Computed values

crystal, system, functional, minimum Zn-Mo distance [Å], q_Bader(Zn solute) [e], normal expansion relative to the clean grain boundary [Å]
Zn at the Σ5 twist boundary on the (001) plane of bcc Mo, "substituted for Mo, areal solute concentration 2.01 atoms/nm²", r2SCAN, 2.56, -0.34, -0.03